| crystal | system | functional | total magnetic moment per atom [μB per atom] |
|---|---|---|---|
| NiF3 | film with its surfaces parallel to the (11-20) planes, about 10 Å thick | r2SCAN | 0.25 |